Calculated properties

amorphous In2O3, O atom (bonded to 4 In; 2.66 Å from the defect) at an O vacancy (charge 0; the missing O was bonded to 4 In; nearest metals In at 1.8 Å, In at 1.9 Å, In at 2.2 Å, In at 2.9 Å and In at 3.5 Å) / DFT (r2SCAN) (remark: not checked against measurements; a learned potential made the glass; it may ionize in a larger cell; with the core hole its sign may differ) / initial-state O 1s binding-energy shift (relative to its element's mean in the defect-free film) 0.41 eV / initial-state O 1s binding-energy shift (relative to the same atom without the defect) 0.14 eV
N_O near the a-SiO2/a-InGaZnO4 interface, 2.5 Å into the amorphous InGaZnO4 from interface 1, at a site bonded to 1 Ga + 1 In + 1 Zn / hybrid DFT (HSE06) (remark: one site in one model; the glass itself may hold the carrier; includes a wider rearrangement of the stack; not converged with the cell's size; an unsure charge correction; its depth differs with its charge; this method missed its lab check) / transition level above valence band of amorphous InGaZnO4 (+5/+2) 1.72 eV / transition level below conduction band of amorphous InGaZnO4 (+5/+2) 0.91 eV / transition level above valence band of amorphous SiO2 (+5/+2) 2.09 eV / transition level below conduction band of amorphous SiO2 (+5/+2) 5.38 eV
cubic ordered In0.25Al0.75P (P-43m, no. 215), In-site Ag, an ordered alloy / DD-RSH-CAM / distance from the Ag atom to its nearest neighbour, P (charge +1) 2.52 Å / displacement of the Ag atom from the lattice site (charge +1) 0.00 Å / distance from the Ag atom to its nearest neighbour, P (charge 0) 2.46 Å / displacement of the Ag atom from the lattice site (charge 0) 0.07 Å / distance from the Ag atom to its nearest neighbour, P (charge -1) 2.48 Å / displacement of the Ag atom from the lattice site (charge -1) 0.02 Å
ordered Hf0.5Zr0.5O2 (Pc, no. 7), Hf-site Sc neighboring Zr-site La, polar orthorhombic phase, Hf and Zr in alternate (001) planes, charge -1, spin 1/2, about C1 symmetry / PBEsol on HSE06 geometries (remark: this charge is never the stable one) / net spin on all the Hf atoms 0.01 electrons / net spin on all the La atoms 0.04 electrons / net spin on all the O atoms 0.98 electrons / net spin on all the Sc atoms -0.01 electrons / net spin on all the Zr atoms -0.01 electrons
monoclinic HfO2(-111) hydroxylated to 2.3 terminal OH/nm² and 2.3 bridging OH/nm², reaction O-H* + SiBr4 → O-SiBr3* + HBr (first ligand exchange), 1.31 nm² cell / r²SCAN+rVV10 / zero-point correction to the activation barrier (from the adsorbed state) -0.03 eV / zero-point correction to the transition-state energy (relative to the separated reactants) 0.00 eV / zero-point correction to the adsorption energy before reaction 0.03 eV
amorphous Ga-Zn oxide (Ga:Zn = 5:1), Zn atom (neighbours O at 1.93, 2.00, 2.03 and 2.07 Å; nearest metal Ga at 2.83 Å), defect-free, quenched sample 4 / DFT (r2SCAN) (remark: not checked against measurements; a learned potential made the glass) / initial-state Zn 1s binding-energy shift (relative to its element's mean in the defect-free film) 0.08 eV
the reaction Ir(cod)(Cp)* → Ir(cyclo[CCH2CH2CHCHCH2CH2CH])(Cp)* + H* on Ir(211) precovered with 7.7 O per nm², 1.82 nm² cell, cod: 1,5-cyclooctadiene / harmonic transition-state theory on r²SCAN+rVV10//rev-vdW-DF2 (remark: the same calculation in rev-vdW-DF2 missed its lab check on clean surfaces' barriers; the barrier may be too high, as the path starts above the reactants' lowest state; the barrier may be too low, as DFT didn't follow the whole path; DFT didn't follow the whole path; may be too fast, as any rise to the separated fragments isn't counted) / log10 of the forward rate constant in s⁻¹ (200 °C) -0.7 / log10 of the forward rate constant in s⁻¹ (300 °C) 1.6 / log10 of the forward rate constant in s⁻¹ (400 °C) 3.3
SiO2(101) (α-cristobalite, 4.9 single silanols/nm²), band of the O-H stretch of weakly hydrogen-bonded OH bonded to Si (the lower in wavenumber of 2 such; one mode per cell) at the reacting site before the step O-H* + Ru(EtCp)(dmpd) → O-Ru(dmpd)* + EtCpH (dmpd = 2,4-dimethylpentadienyl), 1.6 nm² cell / DFT-PBEsol (remark: such values missed their lab check in r2SCAN+rVV10) / harmonic wavenumber 3493 cm-1
monoclinic ZrO2 (P21/c, no. 14), interstitial F atom neighboring Zr-site Ga, charge -1, spin 1/2, about C1 symmetry, nucleus: O with 1 O at 2.07 Å and 3 Zr at 2.09 to 2.17 Å, 2.07 Å from the atom with the most spin / hybrid DFT (HSE06) (remark: this charge is never the stable one) / net p spin on the atom (in its PAW sphere) 0.306 electrons
Cl diffusion along the coincidence interface of Ru(0001) with Si-terminated 3C-SiC(111), matched at 4:3 surface cells, rotated by 30°, SiC strained by 1.4% and 1.4% / DFT-PBEsol (remark: the same calculation in r2SCAN missed its lab check; an idealized interface) / activation energy including any defect formation (along [2-1-10]) 3.22 eV / activation energy including any defect formation (along [01-10]) 3.22 eV / activation energy in the easiest direction minus the bulk's -0.86 eV / activation energy in the easiest direction minus the bulk's, plus the segregation energy -2.55 eV
germanium (space group Fd-3m) with a substitutional vanadium concentration of 1.4×10²¹ atoms/cm³ (3.12 at.%), periodic array of neutral dopants, at the undoped r2SCAN lattice, no spin-orbit coupling, conduction band edge taken at L / DFT (r2SCAN) (remark: the same calculation in HSE06 missed its lab check; the band edge that is followed isn't the host's outermost in this method) / theoretical change in the band gap on doping (between the host-like band edges) 0.363 eV
gaseous RuOI, name: iodooxoruthenium / binary-encounter-Bethe (BEB) theory on G0W0 levels//ωB97X-D3(BJ) (remark: not checked against measurements; a ground state's spin is unsure) / total electron-impact ionization cross section at 70 eV 12.6 Å² / total electron-impact ionization cross section at 100 eV 12.1 Å² / total electron-impact ionization cross section at 200 eV 9.56 Å² / total electron-impact ionization cross section at 500 eV 5.63 Å² / total electron-impact ionization cross section at 1000 eV 3.42 Å²